Computed values

Fe on Ga's site with added H near the interface of SiO2 on the polar faces of GaN, in the GaN, 3.2 Å away from interface 1 with SiO2, gallium face (0001)
functional: HSE06
remark: one site in one model; its depth differs with its charge; this method missed its lab check
isotropic HFCC (57Fe) of the atom with the largest spin population, charge state +1: -5.2 MHz

Fe on Ga's site with added H near the interface of Si3N4 on the polar faces of GaN, in the GaN, 3.2 Å away from interface 1 with Si3N4, gallium face (0001)
functional: HSE06
remark: one site in one model; this method missed its lab check
isotropic HFCC (57Fe) of the atom with the largest spin population, charge state +1: -7.9 MHz